First-principles data

DFT (PBEsol) run on (0001)-oriented Ni2In3 surface (P-3m1), 10.6 Å thick layer finished: workfunction = 4.17 eV
DFT (PBEsol) run on Fe2Se3O9 (P63/m), O_i^{×}, simulation box of 28 atoms (remark: not the ground state) finished: total spin moment per cell = 20 Bohr magnetons, max. atomic spin moment m_s = 3.949 Bohr magnetons
PW91 run on (100)-oriented HInO2 surface (Pmn21), 5.0 Å thick layer finished: electron affinity = 4.50 eV
DFT-LDA run on Sb2Te3 (R-3m), 2D sheet, 2L finished: electron affinity = 4.59 eV
SCAN run on hexagonal HfB2, Vac_B^{×}, simulation box of 24 atoms finished: mean density of states in a window of roughly ±0.4 eV centred on E_F = 0.229 states/eV per atom
PBE+D3(BJ) run on wurtzite ZnO (P63mc), (10-10) surface, 5.6 Å film finished: calculated bandgap energy = 1.34 eV; vs experimental value: bulk ZnO (adamantine, P63mc): band gap = 3.3 eV (300 K)
WC run on (110)-oriented HfSnS4 surface (I41/a), 6.6 Å thick layer finished: ionization energy = 5.38 eV
PBE+D3(BJ) run on MgZnCl4 (C2/m), sheet, 1 layer finished: E_form = -1.54 eV/atom